Q: What does r²SCAN molecular dynamics give for the recoil ejection of Br from the surface of initially bare Al(110), then modified (added Br: 2.2 per nm²) (kick along the outward normal to the Br atom, which has 1 Br-Al bond to the surface and is outermost, 0.90 nm² cell at 0 K, one trajectory after a recoil of 3.346 eV)?
A: The rise in potential energy 21.57 fs into the simulation is 0.70 eV, the rise in potential energy 40.65 fs into the simulation is 1.26 eV, the rise in potential energy 71.81 fs into the simulation is 1.79 eV, the rise in potential energy 124.84 fs into the simulation is 2.40 eV, the rise in potential energy 156 fs into the simulation is 2.54 eV and the rise in potential energy 239.95 fs into the simulation is 2.69 eV.

Task: estimate the r²SCAN molecular dynamics result for one impact of a neutral 5 eV Cl atom on amorphous SiO2 with 1.4 free OH per nm² (incident along the normal, aimed at a point 0.1 Å from the highest Si atom, on a line that passes 1.28 Å from O at the top and 1.96 Å from H 0.1 Å above the top, slab at 0 K, depths below the host's highest atom, negative above it) (remark: the total energy wasn't well conserved; one trajectory, not a mean; a learned potential made the glass).
Answer: rise in potential energy 118.3 fs into the simulation 2.76 eV, rise in potential energy 158.6 fs into the simulation 2.24 eV, rise in potential energy 239.6 fs into the simulation 1.85 eV, rise in potential energy 280.1 fs into the simulation 1.78 eV, rise in potential energy 320.6 fs into the simulation 1.54 eV and rise in potential energy 401.6 fs into the simulation 1.48 eV

Q: What does r²SCAN molecular dynamics give for the recoil ejection of S from the surface of initially bare Mo(100), then modified (added S: 7.6 per nm²) (kick along the outward normal to the S atom, which has 5 S-Mo bonds to the surface and is outermost, 0.79 nm² cell at 0 K, one trajectory after a recoil of 5.938 eV)?
A: The rise in potential energy 9 fs into the simulation is 0.78 eV, the rise in potential energy 19.42 fs into the simulation is 2.37 eV, the rise in potential energy 32.62 fs into the simulation is 3.87 eV, the rise in potential energy 47.56 fs into the simulation is 4.68 eV, the rise in potential energy 71.45 fs into the simulation is 5.04 eV and the rise in potential energy 101.17 fs into the simulation is 5.04 eV.

Task: estimate the r²SCAN molecular dynamics result for one impact of a neutral 50 eV Ar atom on (100) face of Si0.5Ge0.5 with a dimer reconstruction of 2×1 periodicity and one chemisorbed chlorine per dimer atom (impinging along the normal 0.1 Å from the top atom (Cl), path 0.10 Å from Cl raised 2.0 Å above the top and 0.75 Å from Ge at the top, 0 K substrate, depth positive below the host's top atom, negative above) (remark: one trajectory, not a mean).
Answer: rise in potential energy 603 fs into the simulation 19.86 eV

Task: estimate the r²SCAN molecular dynamics result for the recoil ejection of Cl from the surface of initially bare cubic TaN(100), then modified (added Cl: 5.2 per nm²) (4.47 eV primary knock-on atom Cl in the topmost position, 1 Cl–Ta bond to the slab, directed along the normal toward vacuum, 0.77 nm² cell, 0 K, one simulation).
Answer: rise in potential energy 10.61 fs into the simulation 0.84 eV, rise in potential energy 23.85 fs into the simulation 2.04 eV, rise in potential energy 40.07 fs into the simulation 2.86 eV, rise in potential energy 59.72 fs into the simulation 3.35 eV and rise in potential energy 82.17 fs into the simulation 3.49 eV

Task: estimate the r²SCAN molecular dynamics result for the recoil ejection of TiO from the surface of initially bare TiN(100), then modified (N replaced by O: 8.4 per nm²) (kick along the outward normal to the group TiO as a whole with ligands that it shared with its neighbours, which has 2 Ti-N, 2 Ti-O and 4 O-Ti bonds to the surface and whose Ti lies 0.36 Å below the highest atom, 0.71 nm² cell at 0 K, one trajectory after a recoil of 10.32 eV).
Answer: rise in potential energy 9.54 fs into the simulation 1.20 eV, rise in potential energy 20.12 fs into the simulation 2.80 eV, rise in potential energy 31.69 fs into the simulation 4.14 eV, rise in potential energy 44.69 fs into the simulation 5.48 eV, rise in potential energy 62.43 fs into the simulation 6.83 eV and rise in potential energy 82.05 fs into the simulation 7.77 eV

Task: estimate the r²SCAN molecular dynamics result for the recoil ejection of HfF from the surface of a-HfO2 carrying 6.7 OH nm⁻², 6.7 nm⁻² of which were then replaced by F (collective outward surface-normal recoil of 25.7 eV on HfF with its co-shared ligands, 4 Hf-O, 2 Hf-F and 1 F-Hf substrate bonds, Hf 3.49 Å below the highest atom, 1.19 nm² cell, 0 K, one trajectory) (remark: a learned potential made the glass).
Answer: rise in potential energy 98.5 fs into the simulation 10.09 eV, rise in potential energy 118.93 fs into the simulation 11.77 eV, rise in potential energy 139.96 fs into the simulation 12.24 eV, rise in potential energy 161.51 fs into the simulation 13.35 eV, rise in potential energy 185.34 fs into the simulation 15.00 eV and rise in potential energy 208.08 fs into the simulation 16.31 eV

Q: What does r²SCAN molecular dynamics give for one impact of a neutral 50 eV Ar atom on monolayer of MoS2 (incident at 75° from the normal, on a line that passes 1.74 Å from S at the top and 1.81 Å from S at the top, slab at 0 K, depths below the host's highest atom, negative above it) (remark: one trajectory, not a mean)?
A: The rise in potential energy 0.8 fs into the simulation is -0.02 eV, the rise in potential energy 5 fs into the simulation is -0.01 eV, the rise in potential energy 9.2 fs into the simulation is 0.02 eV, the rise in potential energy 13.4 fs into the simulation is 0.04 eV, the rise in potential energy 17.6 fs into the simulation is 0.08 eV and the rise in potential energy 21.8 fs into the simulation is 0.27 eV.